Calculated properties

1. tantalum disulphide (TaS₂), two-dimensional structure, 2L, θ = 180°, S atop Ta: rev-vdW-DF2 N(E) within ~0.2 eV of EF 0.757 states/eV per atom, adhesion energy between the two layers 0.395 J m-2